Crystal  Case  Theory  Remark  Result
peroxide O-O bond arising from self-trapping of holes (net charge +2) in low-density InGaZnO4 glass (ρ = 4.75 g·cm⁻³)  on atoms within a few Å of an O site at the top of the valence band, originally bonded to Zn at 1.91 Å, Zn at 1.98 Å, In at 2.06 Å  r²SCAN  a learned potential made the glass; not checked against measurements, and a related check on crystals missed; a single hole may be bound too weakly; one site in one model; the holes would rather be in the valence band  transition level below conduction band (+2/+1) 2.05 eV; transition level above valence band (+2/+1) -0.45 eV
an interstitial O2 molecule in amorphous In-Ga-Zn oxide (In:Ga:Zn = 1:2:1)  at a site beside a void where it rests at charge 0 as a triplet O2 molecule, with O bonded to no metal, and O bonded to no metal  HSE06 (relaxed in HSE06)  a learned potential made the glass; not checked against measurements, and a related check on crystals missed; one site in one model  transition level below conduction band (0/-2) 0.62 eV; transition level below conduction band (0/-1) 0.81 eV; transition level below conduction band (-1/-2) 0.43 eV
H interstitial in an amorphous In-Ga mixed oxide (In:Ga = 2:1 by moles of metal)  180-atom sample no. 8  DD-PBE0  a learned potential made the glass; not checked against measurements  transition level below conduction band (+1/-1, between each charge's most stable site, counting only the hydride at -1) -0.92 eV; transition level below conduction band (+1/-1, between each charge's most stable site) -0.57 eV
F_O defect in a-In-Zn-O (In/Zn = 1/2)  at an O site originally bonded to In at 2.11 Å, In at 2.13 Å, In at 2.26 Å, In at 2.32 Å  DD-PBE0  a learned potential made the glass; not checked against measurements; one site in one model; the ion has left its site, so it's more like an interstitial near a neutral vacancy; includes a lasting rearrangement of the glass  transition level below conduction band (+1/-1) -0.41 eV
hydrogen interstitial (H_i) in a-In-Ga-Zn-O with In:Ga:Zn = 2:1:1  171-atom sample no. 5  HISS  a learned potential made the glass; not checked against measurements  transition level below conduction band (+1/-1, between each charge's most stable site, counting only the hydride at -1) -0.71 eV; transition level below conduction band (+1/-1, between each charge's most stable site) -0.49 eV
interstitial H in amorphous In-Ga-Zn oxide (In:Ga:Zn = 3:1:2)  168-atom sample no. 7  DD-PBE0  a learned potential made the glass; not checked against measurements  transition level below conduction band (+1/-1, between each charge's most stable site, counting only the hydride at -1) -0.56 eV; transition level below conduction band (+1/-1, between each charge's most stable site) -0.32 eV
N_O in amorphous In-Ga-Zn-O (In:Ga:Zn = 2:2:1)  at an O site originally bonded to Ga at 1.84 Å, Zn at 2.02 Å, In at 2.09 Å  DD-PBE0  a learned potential made the glass; not checked against measurements, and a related check on crystals missed; one site in one model  transition level below conduction band (+1/-1) 1.04 eV; transition level above valence band (+1/-1) 2.40 eV
H interstitial in an amorphous Ga-Zn mixed oxide (Ga:Zn = 5:1 by moles of metal)  174-atom sample no. 2  HISS  a learned potential made the glass; not checked against measurements  transition level below conduction band (+1/-1, between each charge's most stable site, counting only the hydride at -1) 0.20 eV; transition level below conduction band (+1/-1, between each charge's most stable site) 0.36 eV
O interstitial in an amorphous Ga-Zn mixed oxide (Ga:Zn = 1:5 by moles of metal)  at a site where it rests at charge 0 as a peroxide ion, with O bonded to Ga at 1.93 Å, Zn at 2.03 Å, Zn at 2.18 Å, and O bonded to Zn at 2.07 Å, Ga at 2.25 Å  HSE06 (relaxed in HSE06)  a learned potential made the glass; not checked against measurements, and a related check on crystals missed; the RPA puts such levels lower in energy; one site in one model  transition level below conduction band (0/-2) 1.23 eV
hydrogen interstitial (H_i) in a-In-Ga-Zn-O with In:Ga:Zn = 2:1:2  mean over sites  HISS  a learned potential made the glass; not checked against measurements; some of its traps are shallow in r2SCAN, and may ionise in a larger cell  transition level below conduction band (+1/-1) -0.53 eV; transition level below conduction band (+1/-1, after any downhill hop at each charge) -0.53 eV
N_O defect in a-In-Ga-O (In/Ga = 1/1)  at an O site originally bonded to In at 2.05 Å, In at 2.06 Å, In at 2.09 Å  DD-PBE0  a learned potential made the glass; not checked against measurements, and a related check on crystals missed; a single hole may be bound too weakly; one site in one model  transition level below conduction band (+1/0) 0.77 eV; transition level below conduction band (0/-1) 0.79 eV; transition level above valence band (+1/0) 2.68 eV; transition level above valence band (0/-1) 2.66 eV
Cl on O's site in amorphous In-Ga-Zn oxide (In:Ga:Zn = 3:1:1)  at an O site originally bonded to Ga at 1.83 Å, In at 2.07 Å, In at 2.20 Å  HSE06 (relaxed in HSE06)  a learned potential made the glass; not checked against measurements; one site in one model; includes a lasting rearrangement of the glass  transition level below conduction band (+1/-1) -0.89 eV
F_O in amorphous In-Ga-Zn-O (In:Ga:Zn = 1:3:6)  mean over sites  HISS  a learned potential made the glass; not checked against measurements; some of its traps are shallow in r2SCAN, and may ionise in a larger cell  transition level below conduction band (+1/-1) -0.23 eV
Cl_O in amorphous In-Ga-Zn-O (In:Ga:Zn = 1:3:2)  at an O site originally bonded to Ga at 1.82 Å, Ga at 1.88 Å, Zn at 1.94 Å  HSE06 (relaxed in HSE06)  a learned potential made the glass; not checked against measurements; one site in one model; the ion has left its site, so it's more like an interstitial near a neutral vacancy  transition level below conduction band (+1/-1) -0.27 eV
N on O's site in amorphous In-Ga-Zn oxide (In:Ga:Zn = 2:3:1)  at an O site originally bonded to Ga at 1.85 Å, Ga at 2.02 Å, In at 2.09 Å  HSE06  a learned potential made the glass; not checked against measurements, and a related check on crystals missed; a single hole may be bound too weakly; one site in one model; includes a lasting rearrangement of the glass  transition level below conduction band (0/-1) 0.74 eV; transition level above valence band (0/-1) 1.92 eV
V_O in a-In-Ga-Zn-O (In:Ga:Zn = 4:2:3)  mean over 3 sites with 1 In + 1 Ga + 1 Zn around the O site  HSE06  a learned potential made the glass; not checked against measurements; the RPA puts such levels lower in energy; leaves out sites that trap nothing; some of its traps are shallow in r2SCAN, and may ionise in a larger cell  transition level below conduction band (+2/0) 0.23 eV
N_O defect in a-In-Ga-O (In/Ga = 1/2)  at an O site originally bonded to Ga at 1.85 Å, In at 2.12 Å, In at 2.19 Å, Ga at 2.21 Å  HISS  a learned potential made the glass; not checked against measurements, and a related check on crystals missed; one site in one model  transition level below conduction band (+1/-1) 1.94 eV; transition level above valence band (+1/-1) 1.94 eV
H interstitial in an amorphous In-Zn mixed oxide (In:Zn = 1:1 by moles of metal)  162-atom sample no. 3  r²SCAN  a learned potential made the glass; not checked against measurements; the RPA puts such levels lower in energy; the trap may ionise in a larger cell  transition level below conduction band (+1/-1, between each charge's most stable site) -1.23 eV
O on N's site in free-standing monolayer h-BN  -  HSE06  the electrons may not be bound; the conduction band edge is a weakly bound state; such values missed their lab check  transition level below conduction band (0/-1) -0.94 eV
amorphous Ga2O3 containing one interstitial O2 molecule  at a site beside a void where it rests at charge 0 as a triplet O2 molecule, with O bonded to no metal, and O bonded to no metal  HSE06  a learned potential made the glass; not checked against measurements, and a related check on crystals missed; one site in one model  transition level below conduction band (0/-2) 1.13 eV; transition level below conduction band (0/-1) 1.14 eV; transition level below conduction band (-1/-2) 1.11 eV
Cl on O's site in amorphous In-Ga-Zn oxide (In:Ga:Zn = 1:1:4)  at an O site originally bonded to Ga at 1.84 Å, Zn at 1.99 Å, In at 2.18 Å, Zn at 2.25 Å  DD-PBE0  a learned potential made the glass; not checked against measurements; one site in one model  transition level below conduction band (+1/-1) -0.03 eV
interstitial O2 in amorphous InGaZnO_x (In:Ga:Zn = 1:1:2)  at a site beside a void where it rests at charge 0 as a triplet O2 molecule, with O bonded to no metal, and O bonded to no metal  DD-PBE0  a learned potential made the glass; not checked against measurements, and a related check on crystals missed; one site in one model  transition level below conduction band (0/-2) 0.72 eV; transition level below conduction band (0/-1) 0.98 eV; transition level below conduction band (-1/-2) 0.46 eV
N_O defect in a-In-Zn-O (In/Zn = 5/1)  at an O site originally bonded to In at 2.09 Å, In at 2.10 Å, In at 2.16 Å  HSE06 (relaxed in HSE06)  a learned potential made the glass; not checked against measurements, and a related check on crystals missed; the RPA puts such levels lower in energy; one site in one model; may include the glass's own relaxation  transition level below conduction band (+1/-1) 0.21 eV
N_O in amorphous In-Ga-Zn-O (In:Ga:Zn = 10:1:1)  at an O site originally bonded to In at 2.09 Å, In at 2.15 Å, In at 2.18 Å  HSE06  a learned potential made the glass; not checked against measurements, and a related check on crystals missed; the RPA puts such levels lower in energy; one site in one model  transition level below conduction band (+1/-1) 0.41 eV
oxygen interstitial (O_i) in a-In-Ga-Zn-O with In:Ga:Zn = 5:1:3  at a site where it rests at charge 0 as a peroxide ion, with O bonded to In at 2.17 Å, In at 2.21 Å, and O bonded to Zn at 2.00 Å, Zn at 2.07 Å, Zn at 2.19 Å  HSE06 (relaxed in HSE06)  a learned potential made the glass; not checked against measurements, and a related check on crystals missed; one site in one model  transition level below conduction band (0/-1) 0.86 eV; transition level below conduction band (-1/-2) 1.07 eV; transition level above valence band (0/-2) 1.20 eV; transition level above valence band (0/-1) 1.30 eV; transition level above valence band (-1/-2) 1.09 eV
H interstitial in an amorphous In-Zn mixed oxide (In:Zn = 1:3 by moles of metal)  153-atom sample no. 6  r²SCAN  a learned potential made the glass; not checked against measurements; the RPA puts such levels lower in energy  transition level below conduction band (+1/-1, between each charge's most stable site, counting only the hydride at -1) -1.43 eV
an interstitial O2 molecule in amorphous In-Ga-Zn oxide (In:Ga:Zn = 3:2:1)  at a site beside a void where it rests at charge 0 as a triplet O2 molecule, with O bonded to no metal, and O bonded to no metal  HSE06 (relaxed in HSE06)  a learned potential made the glass; not checked against measurements, and a related check on crystals missed; one site in one model; includes a lasting rearrangement of the glass  transition level below conduction band (0/-2) 0.07 eV; transition level below conduction band (-1/-2) 0.32 eV
O interstitial in an amorphous In-Zn mixed oxide (In:Zn = 2:1 by moles of metal)  mean over sites  HSE06 (relaxed in HSE06)  a learned potential made the glass; not checked against measurements, and a related check on crystals missed  transition level below conduction band (0/-1) 0.18 eV; transition level below conduction band (-1/-2) 1.00 eV; transition level above valence band (0/-2) 1.41 eV; transition level above valence band (0/-1) 1.81 eV; transition level above valence band (-1/-2) 0.99 eV
self-trapped holes (a peroxide at charge +2) in amorphous Ga-Zn oxide (Ga:Zn = 1:2)  on atoms within a few Å of an O site at the top of the valence band, originally bonded to Zn at 1.81 Å, Zn at 1.89 Å, Zn at 1.89 Å  r²SCAN  a learned potential made the glass; not checked against measurements, and a related check on crystals missed; a single hole may be bound too weakly; one site in one model; includes a lasting rearrangement of the glass; a lower form of another sort isn't counted  transition level below conduction band (+2/+1) 1.49 eV; transition level above valence band (+2/+1) 0.05 eV
interstitial H in amorphous In-Ga oxide (In:Ga = 1:5)  180-atom sample no. 6  DD-PBE0  a learned potential made the glass; not checked against measurements  transition level below conduction band (+1/-1, between each charge's most stable site, counting only the hydride at -1) -0.17 eV; transition level below conduction band (+1/-1, between each charge's most stable site) 0.06 eV
F_O defect in a-In-Zn-O (In/Zn = 1/5)  at an O site originally bonded to Zn at 1.96 Å, Zn at 1.99 Å, Zn at 2.01 Å, Zn at 2.09 Å  HSE06  a learned potential made the glass; not checked against measurements; one site in one model; includes a lasting rearrangement of the glass  transition level below conduction band (+1/-1) -0.99 eV